First-principles data

Q: What does GGA-PBEsol give for Pd diffusion along the Σ11 symmetric tilt grain boundary of fcc Cu with boundary plane (113) and tilt axis [1-10] (remark: the same calculation in r2SCAN missed its lab check)?
A: The energy of the substitutional Pd above the most stable state of Pd there is 0.00 eV and the energy of the pair of substitutional Pd and a vacancy on Cu sites above the most stable state of Pd there is 1.02 eV.